- gaseous Fe(C14H15)(C5Me5) (C14H15 has SMILES Cc1c2c(c(C)[c-]3cccc13)CCC2), from the crystal structure (P-1, Z = 2, primitive cell): r²SCAN on an unrelaxed geometry taken from a crystal energy of the S = 1 state relative to the S = 0 state 136 kJ/mol, energy of the S = 2 state relative to the S = 0 state 259 kJ/mol